Computed values

Task: estimate the HSE result for copper tin antimonide (CuSnSb) [F-43m].
Answer: calculated bandgap energy 0.00 eV

Task: estimate the HSE06+D3(BJ) result for Sb2Te3 [P-3m1].
Answer: calculated bandgap energy 0.57 eV
When Sb2Te3 (tetradymite, R-3m) is measured, the band gap is 0.3 eV (298 K).